CuAl3P2Se2 (P-4m2), +2% biaxial strain in the (001) plane
functional: M06-SX
theoretical minimum direct energy gap: 2.088 eV